First-principles data

YMnSiN, (100)-oriented slab, ~7 Å thick, indexed on the ordered crystal's axes, outermost Mn replaced by Ni by LDA -> WF 3.7 eV
La6P5S (C2/m), (010) surface, 12.6 Å film by HSE03 -> WF 2.9 eV
MgPdGa (Pnma), (1 0 0)-oriented surface, t_film = 11.6 Å by r2SCAN+rVV10+SOC -> WF 3.8 eV
MnCo3 (P-6m2), (11-20)-oriented surface, t_film = 3.7 Å by r2SCAN -> WF 3.9 eV